Calculated properties

r2SCAN+U+rVV10 predicts that LiNiCl4 [P-1] has a formation energy of -1.11 eV per atom.
r²SCAN gives Sr2CaMoO6 [Pmmn] a formation energy of -2.87 eV per atom.
r2SCAN+U gives a disordered solid solution of LaTi0.125Sc0.875O3 [Pnma] a formation energy of -3.88 eV per atom.
r²SCAN gives a disordered solid solution of CaSn0.125Zr0.875O3 [Pnma] a formation energy of -3.46 eV per atom.
r²SCAN gives NaCl-type thulium arsenide a formation energy of -1.79 eV per atom. As measured, it has a formation enthalpy of -72.8 kcal/mol (NaCl structure).
r²SCAN gives a random alloy of In0.938Mo0.062N [P63mc] a formation energy of -0.08 eV per atom.
r2SCAN+rVV10 gives Sc2SbTe [P63/mmc] a formation energy of -1.29 eV per atom.
r²SCAN gives Sc4N3 [R-3m] a formation energy of -1.88 eV per atom.
r²SCAN gives a disordered solid solution of LaCu0.75Rh0.25Ge2 [Cmcm] a formation energy of -0.75 eV per atom.
r²SCAN gives a random alloy of In0.25Ga0.75N [P63mc] a formation energy of -0.48 eV per atom.
r²SCAN gives a disordered solid solution of BeSSe (Se content 36.9%) [F-43m] a formation energy of -1.10 eV per atom.
r2SCAN+rVV10 predicts that a disordered solid solution of Pb0.109Mg0.891S [Fm-3m] has a formation energy of -1.54 eV per atom.